- antifluorite magnesium germanide, lithium substituting for magnesium (LiMg), 1 in every 32 substituted: DFT-PBEsol substitutional energy -0.09 eV
- hafnium titanium carbide Hf5Ti2C7 [P-1, triclinic], oxygen substituting for carbon (OC) (site 2 of 4), 1 in every 14 substituted: hybrid DFT (HSE06) substitutional energy -4.36 eV
- silver cadmium tin selenide Ag2CdSnSe4 [Pm, monoclinic], indium substituting for cadmium (InCd), 1 in every 4 substituted: DFT (LDA) (remark: doubtful: it includes the strain energy of another functional's geometry) substitutional energy -0.53 eV
- Cd4S3Te [R3m], Cl substituting for S (site 2 of 3), 1 in 12: hybrid DFT (HSE06) substitutional energy 0.64 eV
- HK3OS4W [Pmn21, orthorhombic], phosphorus substituting for sulfur (PS) (site 2 of 3), 1 in every 16 substituted: MS-B86bl (remark: doubtful: it includes the strain energy of another functional's geometry) substitutional energy 2.54 eV
- bismuth niobate [P-1, triclinic], cerium substituting for niobium (CeNb) (site 2 of 2), 1 in every 4 substituted: DFT-PBEsol substitutional energy 0.69 eV
- Ni6SbSi [P4/mmm, tetragonal], bismuth substituting for antimony (BiSb), 1 in every 4 substituted: MS0 (remark: doubtful: it includes the strain energy of another functional's geometry) substitutional energy 1.50 eV
- intermetallic Sr4PdZn3 [Pmm2, orthorhombic], gallium substituting for zinc (GaZn) (site 3 of 3), 1 in every 12 substituted: DFT-PBEsol substitutional energy -0.43 eV
- Hg5Se2Te5Zn2 [Cm, monoclinic], cadmium substituting for mercury (CdHg) (site 5 of 5), 1 in every 15 substituted: PBEsol+D3(BJ) (remark: doubtful: it includes the strain energy of another functional's geometry) substitutional energy -0.28 eV
- In2Al2NP3 [Pmm2], C substituting for P (site 1 of 2), 1 in 12: DFT-PBEsol substitutional energy 2.41 eV
- L12 TaCo3 [Pm-3m], Sn substituting for Ta, 1 in 8: hybrid DFT (HSE06) substitutional energy 1.41 eV
- intermetallic Pt2Al3 [P-3m1, trigonal], molybdenum substituting for platinum (MoPt), 1 in every 18 substituted: r2SCAN+rVV10 (remark: doubtful) substitutional energy 4.05 eV
- intermetallic Pd2Cu3Ga8 [Cmmm, orthorhombic], silicon substituting for gallium (SiGa) (next to 4 Cu, 4 Ga and 2 Pd), 1 in every 16 substituted: DFT-PBEsol substitutional energy 0.23 eV
- potassium germanium chloride [P21/m, monoclinic], gallium substituting for germanium (GaGe), 1 in every 6 substituted: hybrid DFT (HSE06) substitutional energy 0.09 eV
- Hf2S3Se3Sn [P3m1, trigonal], lead substituting for tin (PbSn), 1 in every 4 substituted: DFT (LDA) (remark: doubtful: it includes the strain energy of another functional's geometry) substitutional energy 1.25 eV
- CIn2La6O [Fm-3m, cubic], scandium substituting for indium (ScIn), 1 in every 8 substituted: hybrid DFT (HSE06) (remark: doubtful) substitutional energy 2.79 eV
- molybdenum ruthenium silicide MoRu3Si2 [P4/mmm, tetragonal], platinum substituting for ruthenium (PtRu) (13-fold site), 1 in every 12 substituted: DFT (r2SCAN) substitutional energy -0.12 eV
- C2La2N4O [C2/c, monoclinic], strontium substituting for lanthanum (SrLa), 1 in every 8 substituted: DFT-PBEsol substitutional energy 2.93 eV
- GeO4Ti [Pmmm, orthorhombic], hafnium substituting for titanium (HfTi) (site 1 of 2), 1 in every 8 substituted: DFT (LDA) (remark: doubtful: it includes the strain energy of another functional's geometry) substitutional energy -0.81 eV
- lanthanum tin oxide La5Sn3O [P63/mcm, hexagonal], manganese substituting for tin (MnSn), 1 in every 12 substituted: hybrid DFT (HSE06) (remark: doubtful) substitutional energy 2.82 eV
- ordered BiSbS0.5Te2.5 [P-1, triclinic], phosphorus substituting for antimony (PSb), 1 in every 6 substituted: HSE06+D3(BJ) substitutional energy 1.02 eV
- hafnium zirconium oxide Hf3ZrO [P1, triclinic], nitrogen substituting for oxygen (NO) (next to 5 Hf and 1 Zr), 1 in every 6 substituted: GAM (remark: doubtful: it includes the strain energy of another functional's geometry) substitutional energy 1.86 eV
- wurtzite-derived zinc silicon nitride, antimony substituting for silicon (SbSi), 1 in every 8 substituted: DFT-PBEsol substitutional energy 6.24 eV
- ordered Cd0.5Zn0.5Te [C2, monoclinic], aluminum substituting for cadmium (AlCd) (site 2 of 3), 1 in every 9 substituted: BLYP (remark: doubtful: it includes the strain energy of another functional's geometry) substitutional energy 0.41 eV
- ordered Sc2CS0.5Se0.5 [P-6m2, hexagonal], nitrogen substituting for carbon (NC), 1 in every 8 substituted: BLYP (remark: doubtful: it includes the strain energy of another functional's geometry) substitutional energy -2.46 eV
- Ag4GeSb3Te8 [R-3m, rhombohedral], selenium substituting for tellurium (SeTe) (next to 3 Ag and 3 Sb), 1 in every 16 substituted: PET-OMat-S (machine-learned potential) substitutional energy -0.17 eV
- CuAu-ordered CuInS2 [P-4m2], Ge substituting for In, 1 in 8: DFT (r2SCAN) substitutional energy 1.83 eV
- ordered InTe0.5Se0.25S0.25 [R3m, rhombohedral], antimony substituting for tellurium (SbTe) (site 1 of 2), 1 in every 8 substituted: DFT (LDA) (remark: doubtful: it includes the strain energy of another functional's geometry) substitutional energy 1.23 eV
- Zr2C [C2/m], F substituting for C, 1 in 12: DFT (r2SCAN) substitutional energy -1.21 eV
- Hf4AlC2Sb [P-6m2], Cd substituting for Sb, 1 in 4: PET-OMAD-S (machine-learned potential) substitutional energy 0.30 eV
- hafnium palladium zinc germanide Hf2PdZnGe2 [Pmc21, orthorhombic], gold substituting for zinc (AuZn), 1 in every 4 substituted: hybrid DFT (HSE06) substitutional energy -0.32 eV
- intermetallic HfPt3Pd4 [C2/m, monoclinic], manganese substituting for hafnium (MnHf), 1 in every 4 substituted: DFT (r2SCAN) substitutional energy 2.53 eV